Relaxed structures from a DFT study of interstitial C at the Lomer edge dislocation in C (Fd-3m)

They can include metastable forms and reference structures, such as a clean host or a free molecule. Learned potentials proposed many of the starting structures, and made any amorphous part.

The defect in the dipole's cell (C561, charge -1, net moment 1 μB), relaxed in r2SCAN:
561
Lattice="12.608 -12.6352 -1.2587 12.6073 12.6352 1.2585 0 0 10.0687" pbc="T T T"
C 12.608 -11.274 -0.001
C 13.982 -10.378 -0.001
C 11.468 -10.34 -0.001
C 12.909 -7.666 -0.001
C 15.449 -7.681 -0.001
C 7.974 -7.574 -0.001
C 10.433 -7.638 -0.001
C 11.684 -6.761 -0.001
C 14.191 -6.766 -0.001
C 16.758 -6.77 -0.002
C 6.723 -6.738 -0.001
C 9.221 -6.746 -0.001
C 5.483 -4.232 0
C 7.962 -4.234 -0.001
C 10.395 -4.135 0
C 12.861 -4.068 0
C 15.411 -4.023 -0.002
C 18.029 -3.953 -0.008
C 20.667 -3.982 0.002
C 6.722 -3.435 -0.001
C 4.313 -3.305 0
C 9.132 -3.306 -0.001
C 11.551 -3.19 -0.001
C 14.054 -3.141 -0.001
C 16.643 -3.071 -0.005
C 22.033 -3.096 0.001
C 19.355 -2.991 -0.008
C 5.922 -0.848 -0.001
C 7.519 -0.848 -0.001
C 0.987 -0.472 0
C 3.498 -0.544 -0.001
C 9.94 -0.545 0
C 12.447 -0.466 0
C 14.972 -0.408 0.002
C 23.668 -0.428 -0.001
C 17.569 -0.293 -0.003
C 21.056 -0.324 -0.004
C 12.469 -12.162 1.257
C 14.067 -9.483 1.258
C 11.558 -9.447 1.258
C 12.867 -8.563 1.258
C 15.415 -8.595 1.258
C 10.396 -8.51 1.258
C 6.723 -5.903 1.258
C 9.222 -5.899 1.258
C 11.684 -5.878 1.258
C 14.19 -5.858 1.258
C 16.758 -5.84 1.258
C 19.338 -5.841 1.258
C 5.471 -5.068 1.258
C 7.975 -5.07 1.258
C 10.432 -5.006 1.258
C 12.905 -4.966 1.258
C 15.446 -4.936 1.258
C 18.043 -4.888 1.258
C 6.722 -2.626 1.258
C 4.379 -2.438 1.258
C 9.064 -2.44 1.258
C 11.46 -2.296 1.258
C 13.967 -2.246 1.258
C 16.573 -2.173 1.258
C 22.092 -2.19 1.258
C 19.356 -2.071 1.258
C 5.637 -1.675 1.258
C 7.806 -1.676 1.258
C 3.318 -1.432 1.258
C 10.123 -1.433 1.258
C 12.592 -1.355 1.258
C 15.12 -1.295 1.258
C 23.529 -1.312 1.258
C 17.747 -1.171 1.258
C 20.892 -1.197 1.258
C 5.169 1.192 1.258
C 8.271 1.19 1.258
C 2.536 1.313 1.258
C 10.9 1.313 1.258
C 13.428 1.372 1.258
C 22.737 1.427 1.258
C 15.894 1.455 1.258
C 18.23 1.676 1.258
C 20.406 1.66 1.258
C 6.72 2.077 1.258
C 3.977 2.189 1.258
C 9.464 2.185 1.258
C 12.062 2.259 1.258
C 14.564 2.315 1.258
C 16.97 2.447 1.258
C 21.669 2.427 1.258
C 19.323 2.618 1.258
C 5.431 4.912 1.258
C 8.021 4.905 1.259
C 10.61 4.943 1.26
C 13.14 4.974 1.259
C 15.612 5.01 1.258
C 18.076 5.066 1.258
C 9.312 5.845 1.261
C 6.728 5.852 1.258
C 11.867 5.863 1.259
C 14.366 5.881 1.258
C 16.829 5.895 1.258
C 15.658 8.503 1.258
C 10.657 8.596 1.26
C 13.196 8.564 1.259
C 14.501 9.445 1.258
C 12.001 9.485 1.259
C 12.609 -11.275 2.516
C 13.982 -10.378 2.516
C 11.468 -10.341 2.516
C 12.908 -7.666 2.517
C 15.449 -7.681 2.517
C 7.974 -7.576 2.517
C 10.432 -7.639 2.517
C 11.684 -6.762 2.517
C 14.191 -6.766 2.517
C 16.758 -6.77 2.517
C 6.722 -6.739 2.517
C 9.221 -6.747 2.517
C 5.483 -4.232 2.516
C 7.962 -4.234 2.516
C 10.395 -4.135 2.516
C 12.861 -4.068 2.516
C 15.411 -4.023 2.517
C 18.029 -3.953 2.524
C 20.667 -3.982 2.514
C 6.722 -3.435 2.516
C 4.313 -3.305 2.516
C 9.132 -3.306 2.516
C 11.551 -3.19 2.516
C 14.054 -3.141 2.517
C 16.643 -3.071 2.52
C 22.033 -3.096 2.515
C 19.355 -2.991 2.523
C 5.922 -0.848 2.516
C 7.519 -0.848 2.516
C 0.987 -0.472 2.516
C 3.498 -0.544 2.516
C 9.94 -0.545 2.516
C 12.447 -0.466 2.516
C 14.972 -0.408 2.514
C 23.668 -0.428 2.516
C 17.569 -0.293 2.518
C 21.056 -0.324 2.519
C 5.001 0.313 2.516
C 8.439 0.312 2.516
C 2.396 0.428 2.516
C 11.041 0.429 2.516
C 13.567 0.485 2.515
C 22.559 0.54 2.517
C 16.064 0.575 2.51
C 20.118 0.833 2.52
C 18.507 0.852 2.519
C 6.722 3.002 2.516
C 4.044 3.095 2.516
C 9.399 3.089 2.516
C 11.98 3.153 2.516
C 14.475 3.208 2.513
C 16.906 3.315 2.514
C 21.737 3.294 2.517
C 19.326 3.428 2.517
C 5.411 3.977 2.516
C 8.035 3.972 2.516
C 10.641 4.031 2.516
C 13.178 4.079 2.514
C 15.644 4.142 2.514
C 18.086 4.231 2.516
C 20.568 4.224 2.516
C 16.831 6.741 2.516
C 9.312 6.775 2.516
C 11.869 6.771 2.516
C 14.369 6.762 2.516
C 15.621 7.633 2.516
C 8.035 7.726 2.516
C 10.62 7.684 2.516
C 13.151 7.668 2.516
C 14.59 10.339 2.516
C 12.083 10.381 2.516
C 13.454 11.276 2.516
C 12.472 -12.164 3.774
C 14.066 -9.483 3.775
C 11.557 -9.449 3.776
C 12.866 -8.564 3.775
C 15.415 -8.595 3.775
C 10.394 -8.512 3.776
C 6.723 -5.904 3.775
C 9.221 -5.899 3.775
C 11.684 -5.878 3.775
C 14.191 -5.857 3.776
C 16.76 -5.839 3.778
C 19.345 -5.847 3.774
C 5.471 -5.068 3.775
C 7.974 -5.07 3.775
C 10.432 -5.006 3.775
C 12.904 -4.965 3.775
C 15.447 -4.934 3.777
C 18.048 -4.887 3.781
C 6.721 -2.626 3.775
C 4.379 -2.438 3.775
C 9.063 -2.44 3.775
C 11.456 -2.296 3.774
C 13.956 -2.244 3.774
C 16.55 -2.159 3.777
C 22.113 -2.195 3.773
C 19.426 -2.097 3.801
C 5.637 -1.675 3.775
C 7.805 -1.676 3.775
C 3.319 -1.433 3.775
C 10.121 -1.433 3.775
C 12.585 -1.354 3.774
C 15.101 -1.291 3.774
C 23.538 -1.315 3.773
C 20.91 -1.212 3.778
C 17.659 -1.123 3.791
C 5.169 1.192 3.775
C 8.27 1.19 3.775
C 2.536 1.313 3.775
C 10.899 1.314 3.774
C 13.423 1.375 3.772
C 22.738 1.426 3.776
C 15.873 1.474 3.762
C 18.22 1.689 3.771
C 20.404 1.655 3.779
C 6.72 2.077 3.775
C 3.977 2.189 3.775
C 9.464 2.185 3.775
C 12.061 2.259 3.774
C 14.558 2.321 3.766
C 21.667 2.424 3.776
C 16.962 2.455 3.768
C 19.322 2.618 3.776
C 5.431 4.912 3.775
C 8.021 4.905 3.774
C 10.61 4.943 3.773
C 13.141 4.973 3.773
C 15.613 5.009 3.774
C 18.075 5.065 3.775
C 9.312 5.844 3.772
C 6.728 5.852 3.775
C 11.868 5.863 3.773
C 14.366 5.88 3.774
C 16.829 5.895 3.774
C 15.658 8.503 3.775
C 10.657 8.596 3.773
C 13.196 8.564 3.774
C 14.501 9.445 3.775
C 12.001 9.485 3.774
C 12.608 -11.276 5.034
C 13.982 -10.379 5.034
C 11.466 -10.343 5.034
C 12.908 -7.666 5.034
C 15.449 -7.681 5.034
C 7.973 -7.576 5.034
C 10.432 -7.639 5.034
C 11.684 -6.762 5.034
C 14.191 -6.766 5.034
C 16.758 -6.771 5.034
C 9.221 -6.747 5.034
C 5.484 -4.233 5.033
C 7.962 -4.234 5.033
C 10.394 -4.135 5.033
C 12.859 -4.068 5.033
C 15.413 -4.018 5.035
C 18.056 -3.952 5.046
C 20.704 -4.021 5.014
C 6.723 -3.435 5.034
C 4.315 -3.305 5.033
C 9.13 -3.306 5.033
C 11.548 -3.189 5.033
C 14.047 -3.137 5.034
C 19.459 -3.067 5.022
C 22.074 -3.109 5.028
C 16.636 -3.049 5.041
C 5.922 -0.848 5.034
C 7.518 -0.849 5.033
C 0.991 -0.472 5.033
C 3.5 -0.544 5.033
C 9.937 -0.544 5.033
C 12.437 -0.463 5.032
C 14.941 -0.395 5.028
C 23.679 -0.43 5.033
C 21.077 -0.343 5.037
C 17.408 -0.194 5.003
C 5.001 0.313 5.034
C 8.438 0.312 5.033
C 2.397 0.427 5.033
C 11.038 0.429 5.033
C 13.558 0.486 5.031
C 22.56 0.533 5.032
C 16.028 0.605 5.007
C 20.099 0.807 5.035
C 18.474 0.859 5.028
C 6.722 3.002 5.033
C 4.044 3.094 5.034
C 9.399 3.09 5.033
C 11.979 3.154 5.033
C 14.475 3.207 5.031
C 16.904 3.314 5.032
C 21.734 3.289 5.035
C 19.324 3.426 5.035
C 5.411 3.977 5.034
C 8.036 3.971 5.033
C 10.64 4.032 5.032
C 13.178 4.079 5.032
C 15.643 4.142 5.032
C 18.085 4.23 5.033
C 20.566 4.222 5.034
C 16.831 6.741 5.033
C 9.319 6.766 5.025
C 11.873 6.768 5.03
C 14.371 6.761 5.032
C 15.622 7.633 5.033
C 8.056 7.705 5.025
C 10.628 7.679 5.029
C 13.155 7.667 5.032
C 14.593 10.338 5.033
C 12.091 10.38 5.032
C 13.457 11.275 5.033
C 12.472 -12.164 6.293
C 14.066 -9.483 6.292
C 11.557 -9.449 6.292
C 12.866 -8.564 6.292
C 15.415 -8.595 6.292
C 10.394 -8.512 6.291
C 6.723 -5.904 6.292
C 9.221 -5.899 6.292
C 11.684 -5.877 6.292
C 14.191 -5.856 6.292
C 16.762 -5.839 6.292
C 19.348 -5.849 6.292
C 5.471 -5.068 6.292
C 7.975 -5.07 6.292
C 10.432 -5.005 6.292
C 12.904 -4.965 6.292
C 15.449 -4.932 6.292
C 18.054 -4.891 6.292
C 6.721 -2.626 6.292
C 4.381 -2.439 6.292
C 9.061 -2.44 6.292
C 11.449 -2.295 6.292
C 13.934 -2.237 6.292
C 19.692 -2.216 6.292
C 22.206 -2.201 6.292
C 16.477 -2.131 6.292
C 5.638 -1.675 6.292
C 7.804 -1.676 6.292
C 3.322 -1.433 6.292
C 10.117 -1.433 6.292
C 12.576 -1.354 6.292
C 15.072 -1.29 6.292
C 21.037 -1.276 6.292
C 23.571 -1.325 6.292
C 18.865 -1.128 6.294
C 17.482 -1.009 6.293
C 5.169 1.192 6.292
C 8.27 1.19 6.292
C 2.536 1.313 6.292
C 10.897 1.315 6.292
C 13.421 1.375 6.292
C 22.734 1.421 6.292
C 15.871 1.474 6.292
C 20.39 1.642 6.292
C 18.217 1.682 6.292
C 6.721 2.076 6.292
C 3.977 2.189 6.292
C 9.464 2.185 6.292
C 12.06 2.26 6.292
C 14.557 2.32 6.292
C 21.66 2.414 6.292
C 16.961 2.452 6.292
C 19.318 2.614 6.292
C 5.432 4.911 6.292
C 8.023 4.903 6.291
C 10.611 4.943 6.291
C 13.141 4.973 6.292
C 15.613 5.009 6.292
C 18.075 5.065 6.292
C 6.731 5.849 6.292
C 9.314 5.843 6.29
C 11.868 5.863 6.291
C 14.366 5.88 6.292
C 16.829 5.895 6.292
C 19.329 5.896 6.292
C 15.661 8.502 6.292
C 10.675 8.588 6.286
C 13.203 8.562 6.29
C 14.506 9.444 6.291
C 12.016 9.482 6.29
C 10.432 -7.639 7.55
C 16.758 -6.771 7.55
C 15.413 -4.018 7.549
C 18.056 -3.952 7.538
C 16.636 -3.049 7.543
C 21.077 -0.343 7.547
C 20.099 0.807 7.549
C 21.734 3.29 7.549
C 19.324 3.426 7.55
C 20.566 4.222 7.55
C 12.609 -11.275 7.551
C 13.982 -10.378 7.551
C 11.468 -10.341 7.551
C 12.909 -7.666 7.55
C 15.449 -7.681 7.55
C 7.974 -7.575 7.55
C 11.684 -6.762 7.55
C 14.191 -6.766 7.55
C 6.722 -6.739 7.551
C 9.221 -6.747 7.55
C 5.484 -4.233 7.551
C 7.962 -4.234 7.551
C 10.394 -4.135 7.551
C 12.859 -4.067 7.551
C 20.704 -4.021 7.57
C 6.723 -3.435 7.551
C 4.315 -3.305 7.551
C 9.13 -3.306 7.551
C 11.548 -3.189 7.551
C 14.047 -3.137 7.55
C 19.459 -3.067 7.561
C 22.074 -3.108 7.557
C 5.922 -0.848 7.551
C 7.518 -0.849 7.551
C 0.991 -0.472 7.551
C 3.5 -0.544 7.551
C 9.937 -0.544 7.551
C 12.437 -0.463 7.552
C 14.941 -0.394 7.557
C 23.679 -0.43 7.551
C 17.407 -0.194 7.581
C 5.001 0.313 7.551
C 8.438 0.312 7.551
C 2.397 0.427 7.551
C 11.038 0.429 7.551
C 13.558 0.486 7.553
C 22.56 0.533 7.552
C 16.028 0.605 7.578
C 18.474 0.859 7.556
C 6.722 3.001 7.551
C 4.044 3.094 7.551
C 9.399 3.09 7.551
C 11.979 3.154 7.551
C 14.475 3.207 7.553
C 16.904 3.314 7.552
C 5.412 3.977 7.551
C 8.037 3.971 7.551
C 10.64 4.032 7.551
C 13.178 4.079 7.552
C 15.643 4.142 7.552
C 18.084 4.23 7.551
C 16.831 6.741 7.551
C 9.321 6.766 7.551
C 11.874 6.768 7.551
C 14.371 6.761 7.551
C 15.622 7.633 7.551
C 8.058 7.701 7.551
C 10.63 7.68 7.551
C 13.156 7.667 7.551
C 14.6 10.338 7.551
C 12.117 10.38 7.551
C 13.467 11.273 7.551
C 12.469 -12.162 8.81
C 14.067 -9.483 8.809
C 11.558 -9.447 8.809
C 12.867 -8.563 8.809
C 15.415 -8.595 8.809
C 10.396 -8.509 8.809
C 6.723 -5.903 8.809
C 9.222 -5.899 8.809
C 11.684 -5.878 8.809
C 14.191 -5.857 8.808
C 16.76 -5.839 8.806
C 19.345 -5.847 8.81
C 5.471 -5.068 8.81
C 7.975 -5.07 8.809
C 10.432 -5.005 8.809
C 12.904 -4.965 8.809
C 15.447 -4.934 8.807
C 18.048 -4.887 8.803
C 6.721 -2.626 8.81
C 4.379 -2.438 8.81
C 9.063 -2.44 8.81
C 11.456 -2.296 8.81
C 13.956 -2.244 8.81
C 16.55 -2.159 8.807
C 22.113 -2.195 8.811
C 19.425 -2.096 8.783
C 5.637 -1.675 8.81
C 7.805 -1.676 8.81
C 3.319 -1.433 8.81
C 10.121 -1.433 8.81
C 12.585 -1.354 8.81
C 15.102 -1.291 8.81
C 23.538 -1.315 8.811
C 20.91 -1.212 8.806
C 17.659 -1.123 8.793
C 5.169 1.192 8.809
C 8.27 1.19 8.81
C 2.536 1.313 8.809
C 10.898 1.314 8.81
C 13.423 1.375 8.812
C 22.738 1.426 8.808
C 15.873 1.474 8.823
C 18.22 1.689 8.813
C 20.404 1.656 8.805
C 6.721 2.077 8.81
C 3.977 2.189 8.809
C 9.464 2.185 8.81
C 12.061 2.26 8.811
C 14.557 2.322 8.818
C 21.667 2.424 8.808
C 16.962 2.455 8.816
C 19.322 2.618 8.808
C 5.432 4.911 8.809
C 8.023 4.903 8.81
C 10.61 4.943 8.811
C 13.141 4.973 8.811
C 15.613 5.009 8.811
C 18.076 5.065 8.809
C 6.731 5.849 8.81
C 9.313 5.843 8.812
C 11.868 5.863 8.811
C 14.367 5.88 8.81
C 16.829 5.895 8.81
C 15.661 8.502 8.81
C 10.675 8.589 8.815
C 13.203 8.563 8.811
C 14.506 9.444 8.81
C 12.016 9.482 8.811
C 5.001 0.313 10.068
C 8.439 0.312 10.068
C 2.396 0.428 10.068
C 11.041 0.429 10.068
C 13.567 0.485 10.069
C 22.559 0.54 10.067
C 16.064 0.575 10.075
C 20.118 0.833 10.064
C 18.507 0.852 10.065
C 6.722 3.002 10.068
C 4.044 3.094 10.068
C 9.399 3.09 10.069
C 11.979 3.154 10.069
C 14.475 3.208 10.072
C 16.906 3.315 10.071
C 21.737 3.294 10.067
C 19.326 3.428 10.068
C 5.412 3.977 10.068
C 8.036 3.972 10.069
C 10.64 4.032 10.069
C 13.178 4.08 10.07
C 15.644 4.142 10.071
C 18.086 4.231 10.069
C 20.568 4.224 10.068
C 16.831 6.741 10.068
C 9.319 6.766 10.076
C 11.873 6.769 10.071
C 14.37 6.761 10.069
C 15.622 7.633 10.068
C 8.055 7.705 10.077
C 10.628 7.68 10.072
C 13.154 7.667 10.069
C 14.593 10.338 10.069
C 12.091 10.38 10.07
C 13.457 11.275 10.069
